crystal; symmetry; theory; result
InPtPd14; No. 38; r²SCAN; V/N 15.2 Å³ per atom
Ag2ClF2; No. 70; r²SCAN; separation of the two highest valence bands in the VBM spin channel 0.00 eV
LiBa3Ir2O9; P63/mmc; r²SCAN; "electron DOS mass mde 6.0 m₀; conduction-band effective DOS at 300 K 3.7e+20 per cm³; energy of the next same-spin conduction band above the lowest conduction band 0.00 eV; hole mass 6.8 m₀; hole DOS mass mdh 11 m₀; Nv at 300 K 9.2e+20 per cm³"
Ni3Ag2Cl8; No. 12; r2SCAN+U; calculated minimum direct band gap 2.39 eV
CuPt2Fe2; No. 12; r²SCAN; "n(Fe 3d) per atom summed over filled states 6.5; iron 3d band centre (filled states only, Fermi level at zero) -3.39 eV; n(Pt 5d) per atom summed over filled states 9.1; platinum 5d band centre (filled states only, Fermi level at zero) -3.80 eV; n(Cu 3d) per atom summed over filled states 9.7; copper 3d band centre (filled states only, Fermi level at zero) -2.88 eV"
PdNi3Ti4; No. 166; r²SCAN; "lightness (L*) 71; CIE a* 0.00; CIELAB b* -8; CIELAB chroma 8"
ZrVP; Pnma; r²SCAN; "main component Vzz of the EFG tensor at Zr -1.77 ×10²¹ V/m²; η of the EFG at Zr 0.92; Zr NQCC (absolute value) 7.52 MHz; highest NQR transition frequency for Zr 2.02 MHz; main component Vzz of the EFG tensor at V -2.70 ×10²¹ V/m²; η of the EFG at V 0.03"
AlCu5Sc6; No. 65; r²SCAN; "second-order elastic constant C44 42.0 GPa; second-order elastic constant C55 63.9 GPa; second-order elastic constant C66 32.8 GPa"
Ir3Sc5Y2; No. 36; r²SCAN; "intraband plasma frequency 1.86 eV; vF,rms 1.64 ×10⁵ m/s; ρλ 24.9 ×10⁻¹⁶ Ω m²; minimum plasma frequency 1.05 eV; largest intraband plasma frequency 2.63 eV; ρλ along the most favorable axis 13.2 ×10⁻¹⁶ Ω m²"
Ta2CrRu; P4/mmm; r²SCAN; "G 112 GPa; elastic modulus (E) 293 GPa; Poisson's ratio (μ) 0.31; ρ 14.1 g/cm^3; bulk modulus 258 GPa; Ranganathan–Ostoja-Starzewski anisotropy index 0.49"
ordered Ba0.5Sr0.5CuSeF; No. 99; r²SCAN; "Sr NQCC (absolute value) 14.7 MHz; highest NQR transition frequency for Sr 2.46 MHz; main component Vzz of the EFG tensor at Cu -0.73 ×10²¹ V/m²; η of the EFG at Cu 0.27; Cu NQCC (absolute value) 3.88 MHz; highest NQR transition frequency for Cu 1.96 MHz"
C10H8N4O14SYb2; No. 15; r2SCAN+rVV10 shifted to the HSE06 gap; "refractive index at 589 nm for light polarized at 31° to a 1.52; index of refraction along b at a wavelength of 589 nm 1.72; refractive index at 589 nm at 14° to the c axis 1.75"